Computed values

Q: What does PBEsol give for Au₆CdS₃Se₃Zr in R3, No. 146?
A: The mass density is 8.853 g/cm3, the nearest-neighbor distance averaged over all atoms is 2.437 Å, the lattice parameter a is 7.653 Å, the lattice parameter c is 19.06 Å, the mean bond length at the Se site for 3-fold coordination is 2.543 Å and the mean bond length at the S site for 3-fold coordination is 2.464 Å.

Q: What does PBE give for Co₂LaScTe₂ in P-4m2, No. 115?
A: The mass density is 7.278 g/cm3, the nearest-neighbor distance averaged over all atoms is 2.720 Å, the mean bond length at the Sc site for 4-fold coordination is 2.672 Å and the mean bond length at the La site for 4-fold coordination is 2.817 Å.

Task: estimate the PBE result for GaInScZr₃ in P3m1, No. 156.
Answer: mass density 6.506 g/cm3, nearest-neighbor distance averaged over all atoms 2.894 Å, lattice parameter a 4.968 Å, lattice parameter c 6.009 Å, mean bond length at the Sc site for 11-fold coordination 3.191 Å and mean bond length at the Zr site for 11-fold coordination 3.122 Å

Experimentally, CaZrO3 (perovskite type, Pnma) has a density of 4.621 g/cm³ (X-ray cell volume).
Q: What does PBE give for calcium zirconium trioxide (CaZrO₃) in Imma, No. 74?
A: The mass density is 4.455 g/cm3, the nearest-neighbor distance averaged over all atoms is 2.152 Å, the lattice parameter a is 5.800 Å, the b-axis lattice constant is 8.081 Å, the lattice parameter c is 5.703 Å and the mean bond length at the Zr site for 6-fold coordination is 2.109 Å.

When MgFe2O4 (Fd-3m) is measured, the density is 4.52 g/cm³ (spinel, X-ray density).
Q: What does PBEsol give for spinel magnesium ferrite (remark: not the ground state; doubtful)?
A: The mass density is 4.433 g/cm3.

Task: estimate the rVV10 result for Pt2O2SeS in Pm.
Answer: mass density 9.619 g/cm3, nearest-neighbor distance averaged over all atoms 2.275 Å, mean bond length at the Se site for 3-fold coordination 2.442 Å and mean bond length at the S site for 3-fold coordination 2.312 Å

When Cs2ZnCl4 (Pnma) is measured, the density is 3.329 g/cm³ (pycnometry).
Task: estimate the PBEsol result for caesium tetrachlorozincate (Cs₂ZnCl₄) in P2₁/m, No. 11.
Answer: mass density 3.414 g/cm3, nearest-neighbor distance averaged over all atoms 2.593 Å, lattice parameter a 6.993 Å, b-axis lattice constant 7.201 Å, lattice parameter c 9.714 Å and lattice angle β of the conventional cell 109.8 degrees

Q: What does r2SCAN give for Mg2BiSb3O12 in Cmm2?
A: The mass density is 6.493 g/cm3, the nearest-neighbor distance averaged over all atoms is 1.997 Å, the lattice parameter a is 6.646 Å, the b-axis lattice constant is 6.674 Å, the lattice parameter c is 9.397 Å and the mean bond length at the Bi site for 6-fold coordination is 2.096 Å.

Q: What does r2SCAN give for Li2TaNbO6 in R3?
A: The mass density is 6.051 g/cm3, the nearest-neighbor distance averaged over all atoms is 1.927 Å, the lattice parameter a is 5.133 Å, the lattice parameter c is 13.85 Å, the mean bond length at the Nb site for 6-fold coordination is 2.000 Å and the mean bond length at the Ta site for 6-fold coordination is 2.000 Å.

Q: What does PBE give for B₃CIr₆LuY in P-6m2, No. 187?
A: The mass density is 15.12 g/cm3, the nearest-neighbor distance averaged over all atoms is 2.357 Å, the lattice parameter a is 5.407 Å, the lattice parameter c is 6.342 Å, the mean bond length at the B site for 6-fold coordination is 2.236 Å and the mean bond length at the C site for 6-fold coordination is 2.192 Å.

Q: What does PBEsol give for GeMg₂O₆Ti in R3, No. 146?
A: The mass density is 4.402 g/cm3, the nearest-neighbor distance averaged over all atoms is 1.903 Å, the lattice parameter a is 5.017 Å, the lattice parameter c is 13.76 Å, the mean bond length at the Ti site for 6-fold coordination is 1.975 Å and the mean bond length at the Ge site for 6-fold coordination is 1.923 Å.

Task: estimate the PBE result for Mg4Zn4TeSe7 in Pm.
Answer: mass density 4.141 g/cm3, nearest-neighbor distance averaged over all atoms 2.540 Å, lattice parameter a 7.241 Å, b-axis lattice constant 4.183 Å, lattice parameter c 13.76 Å and lattice angle β of the conventional cell 90.04 degrees